DFT results

aluminum nitride, iridium substituting for aluminum, net charge +2 e / DFT-r2SCAN (remark: such values missed their lab check) / initial-state N 1s binding-energy shift from the perfect crystal (mean over 3 atoms 1.9 Å from the defect's centre) 2.82 eV / initial-state N 1s binding-energy shift from the perfect crystal (one atom 2.0 Å from the defect's centre) 2.50 eV / initial-state N 1s binding-energy shift from the perfect crystal (one atom 2.8 Å from the defect's centre) 1.58 eV
β-silicon nitride, iridium substituting for silicon, net charge +1 e / DFT-r2SCAN (remark: such values missed their lab check) / initial-state N 1s binding-energy shift from the perfect crystal (one atom 1.8 Å from the defect's centre) 2.27 eV / initial-state N 1s binding-energy shift from the perfect crystal (mean over 2 atoms 1.9 Å from the defect's centre) 1.16 eV / initial-state N 1s binding-energy shift from the perfect crystal (one atom 2.0 Å from the defect's centre) 1.39 eV / initial-state N 1s binding-energy shift from the perfect crystal (one atom 2.6 Å from the defect's centre) 1.56 eV / initial-state N 1s binding-energy shift from the perfect crystal (mean over 2 atoms 3.3 Å from the defect's centre) 0.65 eV
gallium nitride, oxygen substituting for nitrogen adjacent to germanium substituting for gallium, net charge 0 e / DFT-r2SCAN (remark: such values missed their lab check) / initial-state N 1s binding-energy shift from the perfect crystal (mean over 2 atoms 2.8 Å from the defect's centre) 0.07 eV / initial-state N 1s binding-energy shift from the perfect crystal (one atom 2.9 Å from the defect's centre) -0.03 eV / initial-state N 1s binding-energy shift from the perfect crystal (one atom 3.0 Å from the defect's centre) 0.21 eV / initial-state N 1s binding-energy shift from the perfect crystal (mean over 4 atoms 3.2 Å from the defect's centre) 0.15 eV / initial-state N 1s binding-energy shift from the perfect crystal (mean over 2 atoms 3.5 Å from the defect's centre) -0.08 eV / initial-state N 1s binding-energy shift from the perfect crystal (mean over 2 atoms 3.7 Å from the defect's centre) -0.23 eV
h-boron nitride, carbon substituting for boron, using measured cell parameters, net charge +1 / DFT-r2SCAN (remark: such values missed their lab check) / initial-state N 1s binding-energy shift from the perfect crystal (mean over 3 atoms 1.4 Å from the defect's centre) 2.78 eV / initial-state N 1s binding-energy shift from the perfect crystal (mean over 3 atoms 2.9 Å from the defect's centre) 1.13 eV / initial-state N 1s binding-energy shift from the perfect crystal (mean over 2 atoms 3.3 Å from the defect's centre) 0.57 eV